Calculated properties

We ran r²SCAN on tetragonal Zr₃Cu₄Si₆ (I4/mmm) and found that its per-atom electron population of the occupied Zr(4d) states is 3.4, its occupied Zr 4d band centre relative to E_F is -2.58 eV, its per-atom electron population of the occupied Cu(3d) states is 9.7, its occupied Cu 3d band centre relative to E_F is -4.09 eV, its per-atom electron population of the occupied Si(3p) states is 3.0 and its occupied Si 3p band centre relative to E_F is -3.72 eV.